{"formula": "monoclinic Ca5Mg3Cl16", "sg": "Cm, monoclinic", "xc": "r2SCAN+rVV10", "mean Bader atomic volume of calcium [Å³]": 13.0, "mean Bader atomic volume of magnesium [Å³]": 5.6, "mean Bader atomic volume of chlorine [Å³]": 33.5}
{"formula": "alpha-NbPd3", "xc": "DFT (r2SCAN)", "mean Bader atomic volume of niobium [Å³]": 12.9, "mean Bader atomic volume of palladium [Å³]": 16.1}
{"formula": "Ti6Ni7Al16", "sg": "Fm-3m", "xc": "DFT (r2SCAN)", "mean Bader atomic volume of titanium [Å³]": 12.3, "mean Bader atomic volume of nickel [Å³]": 26.3, "mean Bader atomic volume of aluminum [Å³]": 9.1}
{"formula": "MgIr2Al3", "sg": "Cmmm", "xc": "DFT (r2SCAN)", "mean Bader atomic volume of magnesium [Å³]": 6.9, "mean Bader atomic volume of iridium [Å³]": 37.5, "mean Bader atomic volume of aluminum [Å³]": 7.8}
{"formula": "HfZrTiNi4As4", "sg": "Pm", "xc": "DFT (r2SCAN)", "mean Bader atomic volume of hafnium [Å³]": 13.4, "mean Bader atomic volume of zirconium [Å³]": 13.4, "mean Bader atomic volume of titanium [Å³]": 10.5, "mean Bader atomic volume of nickel [Å³]": 12.9, "mean Bader atomic volume of arsenic [Å³]": 20.4}
{"formula": "Sr2Rh3PdSn4", "sg": "P-4m2", "xc": "DFT (r2SCAN)", "mean Bader atomic volume of strontium [Å³]": 19.0, "mean Bader atomic volume of rhodium [Å³]": 24.4, "mean Bader atomic volume of palladium [Å³]": 22.5, "mean Bader atomic volume of tin [Å³]": 22.9}
{"formula": "tetragonal Zr2FeGa8", "sg": "P4/mmm, tetragonal", "xc": "DFT (r2SCAN)", "mean Bader atomic volume of zirconium [Å³]": 14.8, "mean Bader atomic volume of iron [Å³]": 13.1, "mean Bader atomic volume of gallium [Å³]": 17.3}
{"formula": "LaAgZn2", "sg": "Pnma", "xc": "DFT (r2SCAN)", "mean Bader atomic volume of lanthanum [Å³]": 23.0, "mean Bader atomic volume of silver [Å³]": 23.2, "mean Bader atomic volume of zinc [Å³]": 18.6}